diffusion of the Ni self-interstitial along the Σ5 (210)[001] symmetric tilt grain boundary in fluorite NiSi2; DFT (PBEsol) (remark: not checked against measurements); segregation energy referenced to the identical defect in bulk NiSi2 (negative values favor segregation) -2.39 eV